DFT results

F_{O}-Ti_{Hf} in monoclinic HfO2 (O site with Hf coordination number 3 and average bond distance 2.08 Å, supercell moment 1 μB for charge 0, 2 μB for charge -1) was studied in HISS + one-dimensional multiphonon theory with HSE06 coupling (remark: from an extrapolated curve; such values missed their lab check badly, and real capture can be far faster), where its direct nonradiative multiphonon electron capture cross section at T = 300 K, initial charge state 0 equals 1.7e-14 cm².

the acid dissociation [NbO(C2H3O2)(OH)2(H2O)2] ⇌ [NbO(C2H3O2)(OH)3(H2O)]⁻ + H⁺ in water (ligand, in any protonation state: acetate) was studied in ωB97M-V/C-PCM//B3LYP-D4 with no outer waters and a literature proton hydration energy (remark: the same calculation in ωB97M-V/SMD missed its lab check), where its pKa value at 25 °C equals 2.5.

The point defect Zn_{i} in Pd2Si (P-62m, No. 189) was studied in r2SCAN (remark: not checked against measurements), where its Zn defect formation energy (reference: elemental bulk Zn) equals -0.10 eV.

Within HSE06, Hf_{Al}-V_{N} in w-AlN (spin magnetic moments of 2 and 1 μB in charge states 0 and -1, respectively) (remark: such values missed their lab check) is found to have a relaxation energy in charge state 0, from the equilibrium geometry of charge state -1 of 0.70 eV, an electron–phonon coupling strength (Huang–Rhys factor) in charge state 0, from the geometry of charge state -1 of 12, an accepting-mode phonon energy ħΩ for charge state 0, along the 0/-1 configuration coordinate of 51 meV, a relaxation energy in charge state -1, from the equilibrium geometry of charge state 0 of 0.68 eV, an electron–phonon coupling strength (Huang–Rhys factor) in charge state -1, from the geometry of charge state 0 of 11 and an accepting-mode phonon energy ħΩ for charge state -1, along the 0/-1 configuration coordinate of 51 meV.

the gas-phase dissociative ionization e⁻ + SbCl3(SMe2) → SbCl3 + Me2S⁺ + 2 e⁻ was studied in r²SCAN-D4//ωB97X-D3(BJ) (remark: not checked against measurements), where its thermodynamic energy threshold E_thr at 0 K equals 8.82 eV.

an isolated Au adatom on Rh(111) under 3% biaxial tensile strain was studied in transition-state theory on RPBE with PBEsol's prefactor (remark: not checked against measurements), where its single-path hopping rate in the most favourable direction at 25 °C equals 1.3e+10 s⁻¹ and its single-path hopping rate in the most favourable direction at 100 °C equals 3.3e+10 s⁻¹.

Within TASK, a near-interfacial V_Ge center in a HfO2-on-Ge(001) stack (at a depth of 7.5 Å in the Ge from interface 1, between its upper (001) surface and HfO2, site bound to 4 Ge) (remark: one site in one model; not converged with the cell's size; the same calculation in HSE06 missed its lab check) is found to have a -1/-2 CTL with respect to the VBM of Ge of 0.38 eV and a -2/-3 CTL with respect to the VBM of Ge of 0.70 eV.

Ga_{Al}-Zr_{Al} in alpha-Al2O3 (R-3c, No. 167) (most stable geometry for each charge state) was studied in DD-r²SCAN (remark: not checked against measurements), where its lowest diagonal component of the elastic dipole tensor in its principal axes, for charge state -1 and a Fermi level at the valence band edge (positive if it swells the crystal) equals 24.1 eV, its intermediate principal component of the defect elastic dipole in charge state -1, Fermi energy at the valence-band maximum, positive for a defect that expands the host equals 44.4 eV and its maximum principal elastic dipole, charge -1, EF − E_VBM = 0 (positive for expansion) equals 44.4 eV.

Within ωB97M-V/C-PCM//B3LYP-D4, the reaction of Ti(OH)F2–OTi(OH)3 (model compound for TiO2) with HF and the H3O⁺ ion that cleaves the Ti–O linkage in water (reactants plus 3 explicit H2O, preformed etchant complex conc. 1 M, incoming group attaches to the metal first) (remark: this method missed its lab check; includes the metal's uptake of water; the metal may hold too few waters; forms with a further bridge, which can be much lower, were left out) is found to have a Gibbs free energy of the reactant complex relative to the separated reactants at 25 °C of -58.3 kJ/mol, a Gibbs free energy of the first transition state (Ti-F bond formation and H transfer) relative to the separated reactants at 25 °C of -43.7 kJ/mol, a relative free energy ΔG of IM1 at 25 °C (bond still intact, new ligand other than water at the metal centre, separated reactants taken as zero) of -112.0 kJ/mol, a relative Gibbs energy of TS2 (2 H transfers, 25 °C, separated reactants = 0) of -53.2 kJ/mol, a Gibbs energy of the 2nd intermediate with respect to the infinitely separated reactants at 25 °C (bond retained, new group other than water coordinated to the metal) of -82.5 kJ/mol and a G_rel of the 3rd TS (Ti-O bond-breaking step, T = 25 °C, zero at isolated reactants) of -48.2 kJ/mol.

A C atom (bonded to 3 Si at 1.79 Å; 2.2 Å from the defect's centre; 3.9 Å into the 4H-SiC from the interface at the Si face (0001) of 4H-SiC) at a Si vacancy with added 2 H (charge -2; 3.4 Å into the 4H-SiC from the interface at the Si face (0001) of 4H-SiC) in a stack of SiO2 on 4H-SiC(0001) and (000-1) was studied in PBEsol ΔSCF on HSE06 geometries (remark: atoms' shifts narrowly missed their lab check; one small model of the interface), where its C 1s core-level shift (CLS) referenced to the same atom in the defect-free cell equals -2.37 eV, its C 1s chemical shift due to initial-state effects, relative to the same atom in the defect-free system equals -2.23 eV and its core-hole screening contribution to the C 1s shift with respect to the same atom in the absence of the defect equals -0.14 eV.

Within r2SCAN, B_{Si}-P_{Si} in α-quartz SiO2 (P3221, No. 154) (total magnetization (μB): 1 for q = +1, 0 for q = 0, metastable minimum for q = 0) (remark: this method missed its lab check) is found to have a (0/+) charge transition level above the VBM of 0.20 eV and a (0/+) charge transition level below the CBM of 6.41 eV.

An O atom (bonded to 3 Ga; 2.91 Å from the defect) at an O vacancy (charge +2; the missing O was bonded to 3 Ga; nearest metals Ga at 2.2 Å, Ga at 2.3 Å, Ga at 2.4 Å, Ga at 2.9 Å and Ga at 3.3 Å) in amorphous Ga-Zn mixed oxide with a molar Ga-to-Zn ratio of 5:1 was studied in r2SCAN (remark: such values missed their lab check; a learned potential made the glass), where its electric quadrupole coupling constant C_Q of the O-17 nucleus equals 6.37 MHz and its ηQ equals 0.55.

Within optB88-vdW on rev-vdW-DF2 geometries, an ordered monolayer of the phosphonic acid C12H27O3P (R-PO(OH)2 → RPO3H* + ½ H2, R = dodecyl) on bare Re(0001) (3.81 molecules per nm², 1 per cell) (remark: not checked against measurements) is found to have a grafting energy per molecule from the vapour onto the ungrafted surface (favourable when negative) of -3.62 eV.

Within r2SCAN, CoAl (Pm-3m, No. 221) (under (112)[-1-11] shear, all other stress components relaxed) (remark: this method missed its lab check) is found to have a theoretical shear strength at the first true-stress peak of 14.1 GPa and a ratio of ideal shear strength to shear modulus of 0.113.

Within transition-state theory with Eckart tunneling on PBE0-D3(BJ)//ωB97X-D3(BJ), the vapor-phase conversion of SiH2I2 and BBr3 into SiHBrI2 and BHBr2 by exchange of ligands (remark: not checked against measurements) is found to have a log₁₀ of the second-order rate constant (cm³ molecule⁻¹ s⁻¹) in the infinite-pressure limit at 100 °C of -24.1, a log₁₀ of the second-order rate constant (cm³ molecule⁻¹ s⁻¹) in the infinite-pressure limit at 200 °C of -22.3, a log₁₀ of the second-order rate constant (cm³ molecule⁻¹ s⁻¹) in the infinite-pressure limit at 300 °C of -21.1 and a log₁₀ of the second-order rate constant (cm³ molecule⁻¹ s⁻¹) in the infinite-pressure limit at 400 °C of -20.3.

the reaction Ru(cymene)(tmm)* → Ru(tmm)* + cymene* on Ru(0001) precovered with 10.1 H per nm² (1.59 nm² cell, cymene: p-cymene, tmm: trimethylenemethane) was studied in rev-vdW-DF2 (remark: this method missed its lab check on clean surfaces' barriers; the search may have missed a lower arrangement of the layer; any barrier to entering the layer is left out; DFT didn't follow the whole path), where its saddle-point energy with respect to the gaseous reactant equals -0.30 eV.

the reaction CoCp2* → Co(cyclo[CCHCHCHCH])(Cp)* + H* on Co/Si-terminated CoSi(100) precovered with 5.1 CH3 per nm² (cell cross-section 1.56 nm^2) was studied in harmonic transition-state theory on optB88-vdW//rev-vdW-DF2 (remark: the same calculation in rev-vdW-DF2 missed its lab check on clean surfaces' barriers; may be too fast, as any rise to the separated fragments isn't counted), where its log10 kf(200 °C) in s⁻¹ equals 12.1, its log10 kf(300 °C) in s⁻¹ equals 12.2 and its log10 kf(400 °C) in s⁻¹ equals 12.4.

A surface Ti atom (bonded to 5 N, and to Co and C of the adsorbate; 0.3 Å above the adsorbate-free surface's top heavy atom) beside the adsorbed product of the step CoCp(CO)2 → Co(C5H5)(CO)* + CO* on bare TiN(100) (coverage 0.86 per nm²) was studied in r²SCAN ΔSCF on r²SCAN+rVV10 geometries (remark: its lab check passed, but had no case like this; the product may have lower forms), where its Ti 2p3/2 binding energy shift relative to the substrate peak equals 0.40 eV, its Ti 2p3/2 BE shift from the substrate line (initial-state part only) equals 0.22 eV and its screening component of the substrate-referenced titanium 2p3/2 binding-energy shift equals 0.18 eV.

Within PW6B95-D3(BJ)//ωB97X-D3(BJ), the gas-phase ligand exchange Ni(CH2CHCH2)Cp + SiH2I2 → NiCpI + SiH2ICH2CHCH2 (remark: not checked against measurements) is found to have a ΔrH(298 K) of -26.5 kJ/mol.

GaSb (F-43m, No. 216) (tensile loading in the [100] direction, uniaxial stress state) was studied in r2SCAN, where its stiffness of the softest long-wavelength acoustic mode at a tensile strain of 25% equals 4.4 GPa.

Within optB88-vdW on rev-vdW-DF2 geometries, an ordered monolayer of the amine C8H19N (R-NH2 → RNH2*, R = octyl) on clean monoclinic ZrO2(001) (packing density 3.73 molecules/nm², 1 per supercell) (remark: not checked against measurements; the surface may rebuild to a lower form) is found to have a grafting energy per molecule from the vapour onto the ungrafted surface (favourable when negative) of -2.35 eV.

Within HSE06, an N-vacancy–2H complex near the interface of an Al2O3 overlayer on Al0.25Ga0.75N(0001) (depth 1.5 Å in the Al0.25Ga0.75N, Ga-polar (0001) face against Al2O3, interface 1) (remark: one site in one model) is found to have a net spin moment of the cell at charge -2 of 1 μ_B and a max. Hirshfeld spin per atom (Ga, q = -2) of 0.17 μ_B.

S_{C}-S_{C} in 4H-SiC (P63mc, No. 186) (4H polytype, charge 0, on the C site with 4 Si at 1.89 Å and the C site with 4 Si at 1.88 to 1.90 Å, atom: Si with 2 C at 1.81 Å, 2 S at 2.12 to 2.54 Å and 2 Si at 2.43 to 2.44 Å, 2.1 Å from the defect) was studied in PBEsol ΔSCF on r²SCAN geometries (remark: such values missed their lab check; the frozen core may make Si's shifts 10 to 20% too large), where its Si 2p core-level shift relative to the same site in the perfect crystal equals -0.65 eV and its Si 2p core-level shift with respect to the site-averaged pristine bulk value equals -0.63 eV.

The point defect N_{i} in Os (P63/mmc, No. 194) (minimum-energy position, CN = 4 (N–Os), via dissociation of NH3 into dissolved N and free H2) was studied in r2SCAN (remark: this method missed its lab check on heats of solution), where its solution energy without ZPE correction equals 4.26 eV and its E_sol (with ZPE) equals 3.89 eV.